Computed values

Sr₄RhTaO₈ [Cmmm], free holes | HSE06 with spin–orbit coupling | absolute Seebeck coefficient S(T = 300 K) at doping level N = 1e+18 cm⁻³: 688 μV/K | absolute Seebeck coefficient S(T = 300 K) at doping level N = 1e+19 cm⁻³: 490 μV/K | absolute Seebeck coefficient S(T = 300 K) at doping level N = 1e+20 cm⁻³: 292 μV/K | absolute Seebeck coefficient S(T = 300 K) at doping level N = 1e+21 cm⁻³: 106 μV/K
Ba₆Te₅Se [C2/m], electron transport | HSE06 with spin–orbit coupling | absolute Seebeck coefficient S(T = 300 K) at doping level N = 1e+18 cm⁻³: -489 μV/K | absolute Seebeck coefficient S(T = 300 K) at doping level N = 1e+19 cm⁻³: -293 μV/K | absolute Seebeck coefficient S(T = 300 K) at doping level N = 1e+20 cm⁻³: -120 μV/K | absolute Seebeck coefficient S(T = 300 K) at doping level N = 1e+21 cm⁻³: -25 μV/K
HoWO4Cl [C2/m], electrons | r2SCAN with spin–orbit coupling | absolute Seebeck coefficient S(T = 300 K) at doping level N = 1e+18 cm⁻³: -535 μV/K | absolute Seebeck coefficient S(T = 300 K) at doping level N = 1e+19 cm⁻³: -338 μV/K | absolute Seebeck coefficient S(T = 300 K) at doping level N = 1e+20 cm⁻³: -156 μV/K | absolute Seebeck coefficient S(T = 300 K) at doping level N = 1e+21 cm⁻³: -38 μV/K
AgZnInTe3 [Cm], electrons | r2SCAN with spin–orbit coupling (remark: The undoped crystal's own electrons and holes change the coefficient by 10 μV/K or more up to 10¹⁸ per cm³ at 900 K, and the second set's often at heavier doping and lower temperature too. Those values hang on the gap, and on giving electrons and holes the same relaxation time. r2SCAN usually makes a gap too narrow. HSE06 gives these bands a gap of 0.87 eV) | absolute Seebeck coefficient S(T = 300 K) at doping level N = 1e+18 cm⁻³: -180 μV/K | absolute Seebeck coefficient S(T = 300 K) at doping level N = 1e+19 cm⁻³: -60 μV/K | absolute Seebeck coefficient S(T = 300 K) at doping level N = 1e+20 cm⁻³: -52 μV/K
SiS₂ [P2₁/c], free holes | r2SCAN with spin–orbit coupling | absolute Seebeck coefficient S(T = 300 K) at doping level N = 1e+18 cm⁻³: 700 μV/K | absolute Seebeck coefficient S(T = 300 K) at doping level N = 1e+19 cm⁻³: 502 μV/K | absolute Seebeck coefficient S(T = 300 K) at doping level N = 1e+20 cm⁻³: 308 μV/K | absolute Seebeck coefficient S(T = 300 K) at doping level N = 1e+21 cm⁻³: 133 μV/K
BaLa₂PtO₅ [P4/mbm], free holes | HSE06 with spin–orbit coupling | absolute Seebeck coefficient S(T = 300 K) at doping level N = 1e+18 cm⁻³: 671 μV/K | absolute Seebeck coefficient S(T = 300 K) at doping level N = 1e+19 cm⁻³: 473 μV/K | absolute Seebeck coefficient S(T = 300 K) at doping level N = 1e+20 cm⁻³: 281 μV/K | absolute Seebeck coefficient S(T = 300 K) at doping level N = 1e+21 cm⁻³: 124 μV/K
AuInGeS₃ [Cmcm], free holes | HSE06 with spin–orbit coupling | absolute Seebeck coefficient S(T = 300 K) at doping level N = 1e+18 cm⁻³: 475 μV/K | absolute Seebeck coefficient S(T = 300 K) at doping level N = 1e+19 cm⁻³: 279 μV/K | absolute Seebeck coefficient S(T = 300 K) at doping level N = 1e+20 cm⁻³: 104 μV/K | absolute Seebeck coefficient S(T = 300 K) at doping level N = 1e+21 cm⁻³: 21 μV/K
Sr₂InSbO₆ [P2₁/c], free holes | HSE06 with spin–orbit coupling | absolute Seebeck coefficient S(T = 300 K) at doping level N = 1e+18 cm⁻³: 678 μV/K | absolute Seebeck coefficient S(T = 300 K) at doping level N = 1e+19 cm⁻³: 480 μV/K | absolute Seebeck coefficient S(T = 300 K) at doping level N = 1e+20 cm⁻³: 286 μV/K | absolute Seebeck coefficient S(T = 300 K) at doping level N = 1e+21 cm⁻³: 122 μV/K
NaBH₄ [P4₂/nmc], free holes | r2SCAN with spin–orbit coupling | absolute Seebeck coefficient S(T = 300 K) at doping level N = 1e+18 cm⁻³: 669 μV/K | absolute Seebeck coefficient S(T = 300 K) at doping level N = 1e+19 cm⁻³: 471 μV/K | absolute Seebeck coefficient S(T = 300 K) at doping level N = 1e+20 cm⁻³: 277 μV/K | absolute Seebeck coefficient S(T = 300 K) at doping level N = 1e+21 cm⁻³: 119 μV/K
HfZrTiNi₂Pd₂As₄ [Pm], free holes | r2SCAN with spin–orbit coupling (remark: The undoped crystal's own electrons and holes change the coefficient by 10 μV/K or more up to 10²⁰ per cm³ at 300 K, up to 10²¹ at 600 K and up to 10²¹ at 900 K, and the second set's often at heavier doping and lower temperature too. Those values, of which some even have their sign reversed, hang on the overlap, and on giving electrons and holes the same relaxation time. r2SCAN can close a real gap. HSE06 gives these bands no gap) | absolute Seebeck coefficient S(T = 300 K) at doping level N = 1e+18 cm⁻³: 0 μV/K | absolute Seebeck coefficient S(T = 300 K) at doping level N = 1e+19 cm⁻³: 1 μV/K | absolute Seebeck coefficient S(T = 300 K) at doping level N = 1e+20 cm⁻³: 13 μV/K | absolute Seebeck coefficient S(T = 300 K) at doping level N = 1e+21 cm⁻³: 44 μV/K
La₃RhO₆ [R3̄], free holes | r2SCAN with spin–orbit coupling (remark: The undoped crystal's own electrons and holes change the coefficient by 10 μV/K or more up to 10¹⁸ per cm³ at 900 K, and the second set's often at heavier doping and lower temperature too. Those values hang on the gap, and on giving electrons and holes the same relaxation time. r2SCAN usually makes a gap too narrow. HSE06 gives these bands a gap of 3.23 eV; The holes are so heavy that they may hop rather than move in bands, which the calculation assumes) | absolute Seebeck coefficient S(T = 300 K) at doping level N = 1e+18 cm⁻³: 753 μV/K | absolute Seebeck coefficient S(T = 300 K) at doping level N = 1e+19 cm⁻³: 555 μV/K | absolute Seebeck coefficient S(T = 300 K) at doping level N = 1e+20 cm⁻³: 356 μV/K | absolute Seebeck coefficient S(T = 300 K) at doping level N = 1e+21 cm⁻³: 150 μV/K
Bi₂Ge₃Te₆ [R3m], electron transport | HSE06 with spin–orbit coupling | absolute Seebeck coefficient S(T = 300 K) at doping level N = 1e+18 cm⁻³: -12 μV/K | absolute Seebeck coefficient S(T = 300 K) at doping level N = 1e+19 cm⁻³: -26 μV/K | absolute Seebeck coefficient S(T = 300 K) at doping level N = 1e+20 cm⁻³: -95 μV/K | absolute Seebeck coefficient S(T = 300 K) at doping level N = 1e+21 cm⁻³: -34 μV/K
La₂Ti₄O₁₁ [C2/c], free holes | HSE06 with spin–orbit coupling | absolute Seebeck coefficient S(T = 300 K) at doping level N = 1e+18 cm⁻³: 728 μV/K | absolute Seebeck coefficient S(T = 300 K) at doping level N = 1e+19 cm⁻³: 530 μV/K | absolute Seebeck coefficient S(T = 300 K) at doping level N = 1e+20 cm⁻³: 333 μV/K | absolute Seebeck coefficient S(T = 300 K) at doping level N = 1e+21 cm⁻³: 141 μV/K
Sr2PtTiO6 [I4/m], holes | HSE06 with spin–orbit coupling | absolute Seebeck coefficient S(T = 300 K) at doping level N = 1e+18 cm⁻³: 694 μV/K | absolute Seebeck coefficient S(T = 300 K) at doping level N = 1e+19 cm⁻³: 496 μV/K | absolute Seebeck coefficient S(T = 300 K) at doping level N = 1e+20 cm⁻³: 305 μV/K | absolute Seebeck coefficient S(T = 300 K) at doping level N = 1e+21 cm⁻³: 137 μV/K
MgCd2ZnSe4 [I-4], holes | r2SCAN with spin–orbit coupling | absolute Seebeck coefficient S(T = 300 K) at doping level N = 1e+18 cm⁻³: 530 μV/K | absolute Seebeck coefficient S(T = 300 K) at doping level N = 1e+19 cm⁻³: 334 μV/K | absolute Seebeck coefficient S(T = 300 K) at doping level N = 1e+20 cm⁻³: 155 μV/K | absolute Seebeck coefficient S(T = 300 K) at doping level N = 1e+21 cm⁻³: 53 μV/K
TiO(SO4) [Pnma], holes | r2SCAN with spin–orbit coupling | absolute Seebeck coefficient S(T = 300 K) at doping level N = 1e+18 cm⁻³: 692 μV/K | absolute Seebeck coefficient S(T = 300 K) at doping level N = 1e+19 cm⁻³: 493 μV/K | absolute Seebeck coefficient S(T = 300 K) at doping level N = 1e+20 cm⁻³: 295 μV/K | absolute Seebeck coefficient S(T = 300 K) at doping level N = 1e+21 cm⁻³: 98 μV/K